Computed values

We ran ωB97X-D3(BJ) on gaseous Mg(OH)(acac) (name: (acetylacetonato)(hydroxo)magnesium) and found that its shortest centre–ligand Mg–O bond distance is 1.784 Å, its longest Mg(center)–O(ligand) distance is 1.937 Å, its θ_min(O–Mg–O) is 93 ° and its largest ∠O–Mg–O is 136 °.